| Crystal | Symmetry | Case | Method | Remark | Mean outward shift of the defect site's first shell of neighbours [Å] | Largest shift of a host atom [Å] |
|---|---|---|---|---|---|---|
| Al₃AsSb₂ | Imm2, no. 44 | point defect Sb_As (q = 0), simulation box of 30 atoms | DFT-LDA | - | 0.152 | 0.160 |
| Ga₄AlAs₂Sb₃ | R3m, no. 160 | point defect V_As (q = 0) (next to 1 Al and 3 Ga), simulation box of 30 atoms | DFT (PBE) | - | -0.230 | 0.846 |
| antifluorite Be2B | Fm-3m | neutral Be vacancy, 48-atom cell | DFT (PBE) | - | 0.006 | 0.051 |
| Li₂ZnSi₃ | Cm, no. 8 | point defect Li_Si (q = 0) (next to 3 Li and 4 Si), simulation box of 24 atoms | DFT (PBE) | - | -0.148 | 0.554 |
| ordered RuCl₁.₅Br₁.₅ | Amm2, no. 38 | point defect Br_Cl (q = 0) (site 1 of 2), simulation box of 32 atoms | rVV10 | - | 0.006 | 0.048 |
| ordered Cd₀.₅Hg₀.₅Se | R3m, no. 160 | point defect Se_Hg (q = 0), simulation box of 28 atoms | DFT (PBE) | - | 0.034 | 0.138 |
| ordered Ga₀.₂Al₀.₈P | I4̄, no. 82 | point defect V_Al (q = 0), simulation box of 30 atoms | DFT (PBE) | - | -0.018 | 0.030 |
| SnSi₂Ge₃ | P3m1, no. 156 | point defect V_Ge (q = 0) (next to 1 Si and 3 Sn), simulation box of 24 atoms | DFT (PBEsol) | - | -0.365 | 0.415 |
| CsSb₂S₄ | P1̄, no. 2 | point defect V_Cs (q = 0), simulation box of 28 atoms | DFT (PBE) | - | 0.065 | 0.671 |
| Ga₂AlN₃ | P3m1, no. 156 | point defect V_N (q = 0) (site 2 of 6), simulation box of 48 atoms | DFT (PBEsol) | - | -0.025 | 0.088 |
| SnGe4SiN8 | C2/m | neutral N vacancy (next to 3 Ge and 1 Si), 28-atom cell | r2SCAN meta-GGA | - | 0.039 | 0.246 |
| ScTiCo₄ | F4̄3m, no. 216 | point defect V_Ti (q = 0), simulation box of 24 atoms | DFT (PBE) | doubtful | 0.004 | 0.375 |
| InAl2GaS6 | R3 | neutral Al vacancy (site 2 of 2), 30-atom cell | DFT-LDA | - | 0.035 | 0.292 |
| ZnNi3O4 | R-3m | neutral Zn vacancy, 32-atom cell | DFT (PBEsol) | - | 0.052 | 0.118 |
| ordered Cd₀.₅Zn₀.₅Se | P4̄m2, no. 115 | point defect V_Se (q = 0), (001)-oriented, in-plane biaxial strain of +3%, supercell size 32 atoms | DFT (PBEsol) | - | -0.120 | 0.756 |
| BaSr2P2O8 | R-3m | neutral P vacancy, 26-atom cell | DFT (PBE) | - | -0.339 | 1.760 |
| In₂AlP₂As | Imm2, no. 44 | point defect V_Al (q = 0), simulation box of 30 atoms | r2SCAN meta-GGA | - | -0.156 | 0.190 |
| In2ScAlO6 | P-6m2 | neutral In-on-Al antisite, 40-atom cell | DFT (PBEsol) | - | 0.177 | 0.186 |
| MoNbS₂Se₂ | P6̄m2, no. 187 | point defect Se_S (q = 0), simulation box of 24 atoms | PBE+D3(BJ) | - | 0.028 | 0.028 |
| InGaZnO4 | R3m | neutral O vacancy (next to 1 Ga and 3 In), 28-atom cell | DFT-LDA | - | -0.017 | 0.089 |
| YHfZr₂ | P3m1, no. 156 | point defect V_Zr (q = 0) (site 2 of 6), simulation box of 48 atoms | DFT (PBE) | - | -0.039 | 0.157 |
| TiNbCo₄ | F4̄3m, no. 216 | point defect Nb_Co (q = 0), simulation box of 24 atoms | DFT (PBE) | - | 0.039 | 0.121 |
| InGaAlN₃ | P3m1, no. 156 | point defect Ga_Al (q = 0) (site 1 of 2), simulation box of 36 atoms | DFT (PBE) | - | 0.059 | 0.059 |
| copper(I) phosphide | P3̄c1, no. 165 | point defect Cu_P (q = 0), simulation box of 24 atoms | DFT (PBE) | - | 0.033 | 0.518 |